With HSE06 on r2SCAN geometries, we obtain for an O atom (bonded to 2 In and 1 Ga; 3.93 Å from the defect) at an O vacancy holding one H (charge +1; as H on metal; the missing O was bonded to 1 In and 2 Ga; nearest metals In at 2.0 Å, Ga at 2.7 Å, Ga at 2.9 Å, Zn at 3.2 Å and Zn at 3.3 Å) in reduced-density amorphous InGaZnO4 (ρ = 4.75 g cm⁻³) (remark: such values missed their lab check; a learned potential made the glass; includes a lasting rearrangement of the glass) an electric quadrupole coupling constant C_Q of the O-17 nucleus of 5.40 MHz.